* As$_2$BiO$_8$Sm (I-4, no. 82): HSE06 (remark: 4f levels left out) calculated energy gap 5.19 eV
* CsHTe·H$_2$O (Cm, no. 8): r2SCAN mass per unit volume 3.24 g/cm^3, crystal binding energy relative to isolated atoms 2.97 eV atom⁻¹
* H$_2$NiRh (R-3m, no. 166): r2SCAN mass per unit volume 9.44 g/cm^3, decomposition energy ΔE$_d$ (compound minus competing phases) 60 meV per atom, crystal binding energy relative to isolated atoms 3.65 eV atom⁻¹, Fermi-level density of states 0.60 per eV per atom
* TlNb3S6 (P-62m): r2SCAN, from the optical spectrum plasma frequency of the conduction electrons 2.37 eV